First-principles data

C18H14BrNO2S [P-1]
functional: r2SCAN+rVV10
enthalpy of formation: -0.1 eV per atom

MnGe2Te2F2 [P-4m2]
functional: r²SCAN
conduction-band effective mass: 0.32 m_e

LaY2Cu [P4/mmm]
functional: r²SCAN
principal EFG component Vzz at the La site: -13.4 ×10²¹ V/m²
EFG asymmetry parameter η at the La site: 0.00
unsigned quadrupole coupling constant (QCC) of La: 66.6 MHz
frequency of the uppermost La NQR line: 14.3 MHz
principal EFG component Vzz at the Y site: -1.34 ×10²¹ V/m²
EFG asymmetry parameter η at the Y site: 0.00

Zn2V3O8 [C2/m]
functional: r2SCAN+U
TN: 18 K
T_MFA: 105 K
Curie-Weiss temperature θCW: -25 K
magnon bandwidth: 53 meV
maximum spin wave speed c_max: 7.0 km/s

altaite (PbTe)
functional: r2SCAN with spin–orbit coupling
SOC-induced valence-band spin splitting: 0.00 meV
valence-band spin-splitting strength αv: 0.00 eV Å
conduction-band spin splitting Δc: 0.00 meV
spin-splitting coefficient α for conduction electrons: 0.00 eV Å

TaPd2Se3 [P21/m]
functional: r2SCAN+rVV10
lightness in the CIE L*a*b* color space: 68
CIE a*: 0.00
CIE b*: -2
C*: 2

RbK2AlP2 [Ibam]
functional: r2SCAN+rVV10
me*[100]: 0.22 m_e
me* along b: 0.30 m_e
electron m* (∥ c): 0.31 m_e

Y2AgAu [Fm-3m]
functional: r²SCAN
Y 4d PDOS per atom integrated over occupied states: 2.1
EF-referenced center of mass of the occupied Y 4d partial DOS: -2.27 eV
Ag 4d PDOS per atom integrated over occupied states: 9.7
EF-referenced center of mass of the occupied Ag 4d partial DOS: -5.32 eV
Au 5d PDOS per atom integrated over occupied states: 9.6
EF-referenced center of mass of the occupied Au 5d partial DOS: -5.01 eV